Calculated properties

Crystal, Space group, Case, Theory, Lowest optical-branch frequency at the BZ center (negative for an imaginary mode) [1/cm]
AuMoTi₂, "Fm-3m, #225", -, hybrid DFT (HSE06), 165.1
KTlI2, R3m, +4.5% uniaxial strain along [11-20], hybrid DFT (HSE06), 32.12